Calculated properties

| crystal | case | method | remark | result |
|---|---|---|---|---|
| α-cristobalite SiO2(101) surface with 4.9 single silanol groups per nm² | band of the antisymmetric N-C stretch of CH3 bonded to N (3 modes per cell) at the reacting site after the step Ge-O-H* + Hf(NMe2)4 → Ge-O-Hf(NMe2)3* + HNMe2 (earlier: GeCl4 binds at O-H and loses Cl as HCl, then H2O replaces the grafted group's Cl with OH, releasing HCl (three times)), cell area 1.6 nm² | r2SCAN+rVV10 | such values missed their lab check in r2SCAN+rVV10; the product may have lower forms | minimum harmonic wavenumber among the band's modes 1141 1/cm; harmonic vibrational frequency of the band's highest mode 1171 1/cm |
| hydroxylated α-Al2O3(0001), with 15.3 bridging OH per nm² | band of the antisymmetric C-H stretch of CH3 bonded to N (the higher in wavenumber of 2 such; 2 modes per cell) at the reacting site before the step O-H* + O-SiMe2(NMe2)* → (O)2SiMe2* + HNMe2 (earlier: SiMe2(NMe2)2 binds at O-H and loses NMe2 as HNMe2), 1.4 nm² cell | r2SCAN+rVV10 | such values missed their lab check in r2SCAN+rVV10 | minimum harmonic wavenumber among the band's modes 3093 1/cm; harmonic vibrational frequency of the band's highest mode 3111 1/cm |
| Ge(100)-(2×1), with one SH and one H on each dimer, and every SH on the same side of the row | band of the antisymmetric N-C stretch of CH3 bonded to N (3 modes per cell) at the reacting site after the step S-H* + Hf(NMe2)4 → S-Hf(NMe2)3* + HNMe2, 1.3 nm² cell | r2SCAN+rVV10 | the product may have lower forms | minimum harmonic wavenumber among the band's modes 1177 1/cm; harmonic vibrational frequency of the band's highest mode 1182 1/cm |
| Si(001)-2×1 with adsorbed H on all spectator sites | band of the Si-H stretch of SiH3 bonded to C (2 modes per cell) at the reacting site after the step Si2H6(g) → SiH3* + SiH3* (at the two atoms of one dimer (bare Si and bare C)), cell area 2.4 nm² | r2SCAN+rVV10 | the product may have lower forms | minimum harmonic wavenumber among the band's modes 2191 1/cm; harmonic vibrational frequency of the band's highest mode 2213 1/cm; harmonic vibrational wavenumber for light polarised along the surface normal 2212 1/cm; harmonic frequency ω as probed by a surface-parallel IR field 2191 1/cm |
| adsorbate-free β-Si3N4(0001) surface | band of the antisymmetric deformation of CH3 bonded to N (4 modes per cell) at the reacting site after the step SiMe3(NMe2) → SiMe3* + NMe2*, cell area 1.5 nm² | r2SCAN+rVV10 | such values missed their lab check in r2SCAN+rVV10; the product may have lower forms | minimum harmonic wavenumber among the band's modes 1456 1/cm; harmonic vibrational frequency of the band's highest mode 1512 1/cm; harmonic vibrational wavenumber for light polarised along the surface normal 1498 1/cm; harmonic frequency ω as probed by a surface-parallel IR field 1490 1/cm |